compound & space group & system & method & remark & result \\
\hline
aqueous cleavage of the B-O bond of [BF3-OSiH3]⁻ (a cluster model of borosilicate glass) by acid hydrolysis with H3O⁺ & - & adduct-free direct pathway, 1 M etchant, 3 added explicit waters & ωB97M-V/C-PCM//B3LYP-D4 & this method missed its lab check & Gibbs energy of the reactant complex relative to the separated reactants (25 °C) 15.0 kJ/mol; Gibbs energy of the transition state relative to the separated reactants (B-O forms, B-O breaks and H transfer, 25 °C) 86.1 kJ/mol; Gibbs energy of the product complex relative to the separated reactants (25 °C) 17.3 kJ/mol \\
the reaction H2O* → OH* + H* on Ir(211) precovered with 14.6 F per nm² & - & 1.09 nm² cell & r2SCAN+rVV10//rev-vdW-DF2 & the same calculation in rev-vdW-DF2 missed its lab check on clean surfaces' barriers; the layer has a lower arrangement that the search missed; the barrier may be too high, as the path starts above the reactants' lowest state; the layer rearranges into a higher form than its reference, and a lower one may exist & activation barrier from the adsorbed reactant 2.20 eV; energy of the transition state relative to the gas-phase reactant 0.46 eV; energy of the transition state less that on the clean surface, both relative to the gas 0.67 eV \\
hafnium substituting for gallium near the interface of amorphous HfO$_{2}$ on amorphous InGa$_{3}$Zn$_{2}$O$_{8}$ & - & 1.4 Å from interface 1 in a-InGa$_{3}$Zn$_{2}$O$_{8}$, coordinated by 5 O & hybrid DFT (HSE06) & one site in one model; shallow levels aren't counted; includes a wider rearrangement of the stack & stable charge across the gap of amorphous InGa3Zn2O8 1 e \\
the reaction Ni(CH2CHCH2)2* → Ni(CH2CHCH2)* + CH2CHCH2* on Ni-terminated δ-Ni2Si(100) (axes b < a < c) precovered with 22.9 Ni per nm² & - & 1.05 nm² cell & rev-vdW-DF2 & this method missed its lab check on clean surfaces' barriers; close to its periodic image, so may depend on the cell's size; an adsorbed state may be short-lived; no saddle, as the path falls straight to the products & energy of the proposed path's top above the adsorbed reactant 0.13 eV \\
TiSi2 & Cmcm & free-standing 1.36 nm diameter [100] nanowire, 36 atoms per repeat, as Ti12Si24, 300 K, current along the wire & RPBE on rescaled r2SCAN geometries & not checked against measurements; functionals differ widely on its moments; its moments gain little, and may vanish with more k-points & ballistic conductance 9.12 G₀; ballistic conductance per cross-sectional area 0.479 ×10¹⁵ S/m²; ratio to the bulk's ballistic conductance per area 1.34; ratio to the bulk's conductivity (at the same constant relaxation time) 0.719; share of the ballistic conductance in the majority spin channel 50 % \\
monoclinic ZrO$_{2}$(010) slab contacted on both sides by TiN(001), with a surplus of 5.5 O atoms nm⁻² & - & added C atom (bonded to 5 Ti at 2.08 to 2.17 Å; in the electrode's outer plane) at C on N's site (in the electrode's outer plane) in a stack & PBEsol ΔSCF on r2SCAN geometries & atoms' shifts narrowly missed their lab check; one small model of the interface; the oxide's binding energies are probably too high & core-level C 1s binding energy (from the Fermi level, calibrated to one measured line) 282.16 eV \\
rock-salt-structured CaO with Ca-site Zn substitution (2 in 16 f.u.) & - & one quasi-random cell, stress-free, space group Fmm2, pseudocubic axes a ≤ b ≤ c & DFT (PBEsol) & not checked against measurements; functionals disagree on whether it's polar; includes local shifts around the defects & mean polar displacement of Ca along a 0.000 Å; mean polar displacement of Ca along b 0.009 Å; mean polar displacement of Ca along c 0.009 Å \\
V_Ga(H)_3 defect near the interface of an Al$_{2}$O$_{3}$ overlayer on GaN(0001) & - & d = 0.8 Å into GaN, interface 1: Ga-polar GaN(0001)/Al$_{2}$O$_{3}$ & DFT (r2SCAN) & one site in one model; not checked against measurements & binding energy (positive if bound) relative to 3 free H atoms (Fermi level at mid-gap of GaN) 13.45 eV \\
amorphous In-Ga-Zn-O (In:Ga:Zn = 3:1:1) & - & In atom (bonded to 6 O at 2.08 to 2.52 Å), no defects, quench #8 & LAK on r2SCAN geometries & such values missed their lab check, which had only other elements; a learned potential made the glass & quadrupole coupling C_Q of ¹¹⁵In 208 MHz \\
C & Fd-3m & interstitial C, net spin 0 μB at charge 0 and 1 μB at charge -1 & HISS & the spin is unsure; may be a broken-symmetry spin state; this method missed its lab check & transition level above valence band (0/-1) 4.80 eV; transition level below conduction band (0/-1) 1.22 eV \\
germanium vacancy close to the interface between SiO$_{2}$ and Si$_{0.5}$Ge$_{0.5}$(001) strained to the Si lattice constant & - & interface 1, 6.4 Å into the Si$_{0.5}$Ge$_{0.5}$, site coordinated by 2 Ge and 2 Si, Fermi level at the valence-band maximum of Si$_{0.5}$Ge$_{0.5}$, relative to Ge & HISS & one site in one model; not checked against measurements & formation energy (charge -3) 6.52 eV \\
pristine Cu$_{2}$O (111) facet & - & surface O atom (bonded to 2 Cu, and to Si of the adsorbate; 0.3 Å above the adsorbate-free surface's top heavy atom) beside reacted SiH4 (split into SiH3 (on Cu and O) and H (on Cu)), adsorbate coverage of 0.81 per nm² & r2SCAN ΔSCF on r2SCAN+rVV10 geometries & its lab check passed, but had no case like this; another termination may be more stable; the surface is metastable, as it has a lower form; includes a rearrangement of the slab; other products may be lower & core-level O 1s binding energy (from the vacuum level of the adsorbate-free surface, calibrated to one measured line) 536.21 eV; core-level O 1s binding-energy shift (relative to the substrate's own line) 0.48 eV; initial-state part of the O 1s shift (relative to the substrate's own line) -0.43 eV; final-state (screening) part of the O 1s shift (relative to the substrate's own line) 0.91 eV \\
CH$_{2}$OH on Ru(0001) with 1.3 hfac nm⁻² preadsorbed & - & 1.59 nm² cell, hfac: hexafluoroacetylacetonate & rev-vdW-DF2 & this method missed its lab check on clean surfaces; the clean surface's cell may differ in width & change in adsorption energy from the clean surface (positive if weaker) -0.35 eV \\
(0001) face of β-Si$_{3}$N$_{4}$ bearing 6.0 NH$_{2}$ and 6.0 NH per 100 Å² & - & reaction N-H* + N-Zr(NMe2)3* → (N)2Zr(NMe2)2* + HNMe2 (later ligand exchange; following N-H* + Zr(NMe2)4 → N-Zr(NMe2)3* + HNMe2; the grafted Zr is bonded to one NH and one NH2 of the surface), computational cell spanning 1.50 nm^2 & transition-state theory on HSE06-D3(BJ)//r2SCAN+rVV10 & r2SCAN+rVV10 missed its lab check on barriers; may be largely strain & log10 of the rate constant of crossing the barrier in s⁻¹ (100 °C) 5.0; log10 of the rate constant of crossing the barrier in s⁻¹ (200 °C) 6.7; log10 of the rate constant of crossing the barrier in s⁻¹ (300 °C) 7.8; log10 of the rate constant of crossing the barrier in s⁻¹ (400 °C) 8.6 \\
surface step NH$_{3}$* + Br* → NH$_{2}$* + HBr* on an Mo(321) slab carrying 6.3 preadsorbed Br atoms per nm² & - & periodic surface cell of 1.11 square nanometres & optB88-vdW//rev-vdW-DF2 & the same calculation in rev-vdW-DF2 missed its lab check on clean surfaces' barriers & reverse activation barrier from the separately adsorbed products 0.45 eV \\
vacancy-compensated antipolar Pbca-Hf$_{0.5}$Zr$_{0.5}$O$_{2}$ (3.12 cation% Al, 3.12 cation% Sc, 1.56% of O sites vacant) & - & no applied stress, one SQS realization with cell contents Hf$_{15}$Zr$_{15}$AlScO$_{63}$ & r2SCAN+rVV10 & - & mean Bader charge of Al 2.59 e; mean Bader charge of Hf 2.73 e; mean Bader charge of Zr 2.68 e; mean Bader charge of Sc 2.14 e; mean Bader charge of O -1.36 e \\
amorphous Ga-Zn oxide (Ga:Zn = 2:1) & - & Ga atom (bonded to 4 O; 3.50 Å from the defect) at an O vacancy (charge 0; the missing O was bonded to 3 Ga; nearest metals Ga at 1.4 Å, Ga at 1.9 Å, Ga at 2.7 Å, Zn at 3.2 Å and Ga at 3.5 Å) & DFT (r2SCAN) & not checked against measurements; a learned potential made the glass; with the core hole its sign may differ & initial-state Ga 1s binding-energy shift (relative to its element's mean in the defect-free film) -0.18 eV; initial-state Ga 1s binding-energy shift (relative to the same atom without the defect) -0.14 eV \\
ordered Hf$_{0.5}$Zr$_{0.5}$O$_{2}$ & Pc & Ta-vacancy pair (Ta$_{Hf}$–V$_{O}$), polar orthorhombic phase, Hf and Zr in alternate (001) planes, charge 0, spin 1/2, on the O site with 2 Hf and 2 Zr at a mean 2.19 Å, about C1 symmetry, nucleus: Zr with 6 O at 2.07 to 2.36 Å, 3.27 Å from the atom with the most spin & DD-PBE0 on HSE06 geometries & - & net spin on the atom (in its Voronoi cell) 0.063 electrons \\
Si–Si bond scission by OH⁻ in water for the silicon model cluster SiF$_{3}$–SiH$_{2}$F & - & 1 M etchant, 3 more waters treated explicitly, associative channel & LC-ωPBE-D3(BJ)/SMD//B3LYP-D4 & this method missed its lab check & Gibbs energy barrier at 25 °C (largest rise from the reactants or any minimum reached first) 95.7 kJ/mol; log10 of the Eyring rate per bond in s⁻¹ (25 °C, 1 mol/L of etchant) -4.0 \\
LiTaO3 & R3c & cleavage on the (11-20) plane, LiNbO3-type structure, a corrugated cut whose sides interlock by 0.72 Å, with O outermost on both sides & DFT (r2SCAN) & on a k-mesh that may miss the band edges & computed band gap (at a rigid opening of 0.15 Å) 4.14 eV; computed band gap (at a rigid opening of 0.3 Å) 3.67 eV; computed band gap (at a rigid opening of 0.45 Å) 3.24 eV; computed band gap (at a rigid opening of 0.6 Å) 2.90 eV; computed band gap (at a rigid opening of 0.8 Å) 2.60 eV; computed band gap (at a rigid opening of 1.05 Å) 2.42 eV \\
wurtzite GaN & P63mc & S on N's site next to a vacancy of Ga, charge 0, spin 1, about C1 symmetry, nucleus: S with 3 Ga at 2.25 to 2.29 Å, part of the defect, 3.07 Å from the atom with the most spin & PBEsol on HSE06 geometries & the isotropic part lacks core polarization & isotropic ³³S hyperfine coupling a 3.85 MHz; axial ³³S hyperfine coupling b (A∥ = a + 2b) 1.42 MHz \\
product complex (PC) for the abstraction Zn(CH$_{3}$)$_{2}$(g) + O(g) → Zn(CH$_{2}$)(CH$_{3}$)(g) + OH(g) & - & total spin 1 & PW6B95-D3(BJ)//ωB97X-D3(BJ) & not checked against measurements; a structure keeps a stray imaginary mode & enthalpy at 298 K relative to the separated reactants -133.7 kJ/mol \\
gaseous Zr(CH2Ph)Cl3 & - & name: (benzyl)trichlorozirconium & binary-encounter-Bethe (BEB) theory on G0W0 levels//ωB97X-D3(BJ) & not checked against measurements & total electron-impact ionization cross section at 10 eV 0.261 Å²; total electron-impact ionization cross section at 12 eV 1.25 Å²; total electron-impact ionization cross section at 15 eV 5.32 Å²; total electron-impact ionization cross section at 20 eV 12.6 Å²; total electron-impact ionization cross section at 30 eV 22.4 Å²; total electron-impact ionization cross section at 50 eV 30.0 Å² \\
hydrogen impurity at the CSL Σ9 (114)[1-10] symmetric tilt boundary in fcc copper & - & one impurity atom per 1.08 nm² & DFT (r2SCAN) & only its sign was checked against measurements & Rice-Wang change in the work of separation per solute atom (negative if embrittling) (solute at its most stable site on either fracture surface) -0.66 eV; change in the work of separation per area (solute at its most stable site on either fracture surface) -0.10 J/m² \\